{"formula": "α-cristobalite SiO2(101) with 4.9 single silanols per nm²", "case": "Si atom (in H3OSi; bonded to 2 H and O, and to O of the surface) of the adsorbed product of the step O-SiH2I* + H2O → O-SiH2(OH)* + HI (earlier: SiH2I2 binds at O-H and loses I as HI), coverage 0.61 per nm²", "xc": "PBEsol ΔSCF on r2SCAN+rVV10 geometries", "remark": "not checked against measurements; the product may have lower forms", "Si 2p3/2 BE shift relative to gas-phase SiH2I2 (Si bonded to 2 H and 2 I) [eV]": -0.27}
{"formula": "clean (-111)-oriented monoclinic HfO2 surface", "case": "Si atom (in C3H10NSi; bonded to N and 3 C) of reacted SiMe3(NHSiMe3) (split into C3H9Si (on O) and C3H10NSi (on Hf)), coverage 0.76 per nm²", "xc": "PBEsol ΔSCF on r2SCAN+rVV10 geometries", "remark": "not checked against measurements; other products may be lower", "core-level Si 2p3/2 binding-energy shift (relative to Si bonded to N and 3 C in gaseous SiMe3(NHSiMe3)) [eV]": -0.74}
{"formula": "β-Si3N4(0001) termination carrying 6.0 NH2 + 6.0 NH per nm²", "case": "Si atom (bonded to 2 H and 2 I, and to N of the surface) of intact adsorbed SiH2I2, coverage 0.67 per nm²", "xc": "PBEsol ΔSCF on r2SCAN+rVV10 geometries", "remark": "not checked against measurements", "Si 2p3/2 BE shift relative to gas-phase SiH2I2 (Si bonded to 2 H and 2 I) [eV]": -2.85}
{"formula": "amorphous InGaZnO4 bearing 6.9 OH groups per square nanometer", "case": "Si atom (in Cl4Si2; bonded to Cl and Si, and to 2 O of the surface) of the adsorbed product of the step O-H* + O-Si(SiCl3)Cl2* → (O)2Si(SiCl3)Cl* + HCl (earlier: Si2Cl6 binds at O-H and loses Cl as HCl; SiCl3 = trichlorosilyl), coverage 0.86 per nm²", "xc": "PBEsol ΔSCF on r2SCAN+rVV10 geometries", "remark": "not checked against measurements; one small patch, and a learned potential made the glass; the surface is metastable, as it has a lower form; the product may have lower forms", "Si 2p3/2 binding energy shift relative to Si bonded to 3 Cl and Si in gas-phase Si2Cl6 [eV]": -2.56}
{"formula": "clean (0001) face of Al2O3 in the alpha phase", "case": "Si atom (in H8NSi3; bonded to 3 H and N; one of 2 alike) of reacted trisilylamine (split into H8NSi3 (on Al and O) and H (on Al)), coverage 0.73 per nm²", "xc": "HSE06 ΔSCF on r2SCAN+rVV10 geometries", "remark": "not checked against measurements; other products may be lower", "Si 2p3/2 CLS (reference: Si bonded to 3 H and N in SiH3(NSi2H6) gas) [eV]": -1.46}
{"formula": "F/Si(100)-(2×1) (1 ML, one F per dimer atom)", "case": "Si atom (in Cl2HSi; bonded to H and 2 Cl, and to F of the surface) of reacted SiHCl3 (split into Cl2FHSi (with F from the slab, with no bond to the surface) and Cl (on Si)), coverage 0.85 per nm²", "xc": "r2SCAN ΔSCF on r2SCAN+rVV10 geometries", "remark": "not checked against measurements; other products may be lower", "Si 2p3/2 CLS (ref. Si bonded to H and 3 Cl in SiHCl3 gas) [eV]": -0.54, "initial-state part of the Si 2p3/2 shift (relative to Si bonded to H and 3 Cl in gaseous SiHCl3) [eV]": 0.26, "final-state (screening) part of the Si 2p3/2 shift (relative to Si bonded to H and 3 Cl in gaseous SiHCl3) [eV]": -0.80}
{"formula": "Cu(111) (clean surface)", "case": "Si atom (bonded to 2 H and 2 Cl, and to 2 Cu of the surface) of intact adsorbed SiH2Cl2, coverage 1.14 per nm²", "xc": "r2SCAN ΔSCF on r2SCAN+rVV10 geometries", "remark": "not checked against measurements", "EB(Si 2p3/2) + Φ(adsorbate-free surface) − EB(Si 2p3/2, Si bonded to 2 H and 2 Cl in SiH2Cl2 gas) [eV]": -2.59, "ΔEB(Si 2p3/2), initial-state part (vs. Si bound to 2 H and 2 Cl in gas-phase SiH2Cl2, adsorbate-free surface WF added) [eV]": 0.78, "final-state (screening) part of the Si 2p3/2 shift (relative to Si bonded to 2 H and 2 Cl in gaseous SiH2Cl2, after adding the adsorbate-free surface's work function) [eV]": -3.37}
{"formula": "Mo(110), with half a layer of O in threefold hollows (2×1)", "case": "Si atom (in H6NSi3; bonded to 2 H and N, and to Mo of the surface) of reacted trisilylamine (split into H6NSi3 (on Mo and O) and 3 × H (on Mo)), coverage 0.89 per nm²", "xc": "PBEsol ΔSCF on r2SCAN+rVV10 geometries", "remark": "not checked against measurements; other products may be lower", "Si 2p3/2 core-electron binding energy shift (ΔCEBE) relative to Si attached to 3 H and N in an isolated SiH3(NSi2H6) molecule, once the adsorbate-free surface's work function is added [eV]": -1.99}
{"formula": "pristine RuAl (110) facet", "case": "Si atom (in SiH; bonded to H, and to 2 Ru of the surface) of reacted SiH2 (split into SiH (on Ru) and H (on Ru)), coverage 1.00 per nm²", "xc": "RPBE ΔSCF on r2SCAN+rVV10 geometries", "remark": "not checked against measurements; other products may be lower", "silicon 2p3/2 core-electron binding energy shift (ΔCEBE) from Si bonded to 2 H in gaseous SiH2, after addition of the work function of the surface without adsorbate [eV]": -4.48}
{"formula": "Ir(111) (clean surface)", "case": "Si atom (in C3H9Si; bonded to 3 C, and to Ir of the surface) of the adsorbed product of the step SiHMe3 → SiMe3* + H*, coverage 0.98 per nm²", "xc": "r2SCAN ΔSCF on r2SCAN+rVV10 geometries", "remark": "not checked against measurements; the product may have lower forms", "core-level Si 2p3/2 binding-energy shift (relative to Si bonded to H and 3 C in gaseous SiHMe3, after adding the adsorbate-free surface's work function) [eV]": -1.60, "initial-state part of the Si 2p3/2 shift (relative to Si bonded to H and 3 C in gaseous SiHMe3, after adding the adsorbate-free surface's work function) [eV]": 1.02, "final-state (screening) part of the Si 2p3/2 shift (relative to Si bonded to H and 3 C in gaseous SiHMe3, after adding the adsorbate-free surface's work function) [eV]": -2.62}
{"formula": "Ru(0001) (clean surface)", "case": "Si atom (bonded to H and 3 Cl) of intact adsorbed SiHCl3, coverage 0.99 per nm²", "xc": "r2SCAN ΔSCF on r2SCAN+rVV10 geometries", "remark": "not checked against measurements; at best metastable, as a reacted form is lower", "Si 2p3/2 CLS after adding the surface's pre-adsorption work function (ref. Si bonded to H and 3 Cl in SiHCl3 gas) [eV]": -1.43, "initial-state part of the Si 2p3/2 shift (relative to Si bonded to H and 3 Cl in gaseous SiHCl3, after adding the adsorbate-free surface's work function) [eV]": 1.56, "final-state (screening) part of the Si 2p3/2 shift (relative to Si bonded to H and 3 Cl in gaseous SiHCl3, after adding the adsorbate-free surface's work function) [eV]": -2.99}